| Formula | Symmetry | Theory | Net moment [μB/atom] |
|---|---|---|---|
| Ba8F40Rh7Sc | P-1 | r2SCAN | 0.0 |